Simulation summary

crystal  space group  case  measured  functional  computed E_gap [eV]
Cd3ZnTe4  R3m  -  -  LDA  0.45
Rb2FCl  R-3m  -  -  PBEsol  4.84
titanium dioxide (TiO2)  Pmmn  -  TiO2 (anatase, I41/amd): band gap = 3.2 eV  PBEsol+DMFT  4.49
ordered In0.25Ga0.75P  P-43m  using the InGa3As4 cell parameters  -  GW (G0W0@HSE06)  1.52
K2MgI4  I4/mmm  -  -  BLYP  2.37
AsSe2  C2/m  -  -  DD-PBE0  0.87
CdMoN2  P63mc  -  -  MS1  0.00
Ca3MgCu2  P4/mmm  +1% isotropic strain within the (100) plane  -  HSE06  0.00